Computed values

CuGa<sub>2</sub>Y (space group No. 166) by r2SCAN → states at the Fermi level 0.34 per eV per atom
Al<sub>2</sub>CoHf<sub>3</sub>Zr<sub>3</sub> (space group No. 189) by r2SCAN → mean spins with what they induce (Co) 0.45 μB
GaNiV<sub>4</sub> (space group No. 65) by r2SCAN → electrons per atom (filled shells, Ga 4p) 2.7, band centre from the Fermi level (filled shells, Ga 4p) -3.37 eV
Al<sub>2</sub>Cu<sub>5</sub>GaZn (space group No. 36) by r2SCAN → mean Bader charge (Cu) -0.63 e, mean Bader charge (Zn) 0.11 e, mean Bader charge (Ga) 0.18 e, mean Bader charge (Al) 1.44 e
CdMgSe<sub>2</sub> (space group No. 115) by r2SCAN+rVV10 → hole mass (in the ab plane) 0.91 m_e, hole mass (along c) 1.1 m_e
CCoMgSc<sub>2</sub> (space group No. 123) by r2SCAN → unscreened plasma energy of free electrons 2.54 eV, least unscreened plasma energy over polarisations 1.77 eV, lowest plasmon 14.16 eV, sunlight absorbed by an opaque piece 49 %, daylight through a 10 nm film 29 %, width of hyperbolic range 0.00 eV
La7Rh5In6Ge3 (space group P-6) by r2SCAN → states at the Fermi level per eV per atom of its element (La 5d) 0.68, states at the Fermi level per eV per atom of its element (La 4f) 0.091, states at the Fermi level per eV per atom of its element (Rh 4d) 0.67, states at the Fermi level per eV per atom of its element (In 5s) 0.027, states at the Fermi level per eV per atom of its element (In 5p) 0.61, states at the Fermi level per eV per atom of its element (Ge 4s) 0.039
Ca8Cu2In (space group C2/m) by r2SCAN → unscreened plasma energy of free electrons 2.36 eV, least unscreened plasma energy over polarisations 2.16 eV, lowest plasmon 9.60 eV, plasmonic quality −ε1/ε2 at 633 nm 0.84, sunlight absorbed by an opaque piece 34 %, daylight through a 10 nm film 45 %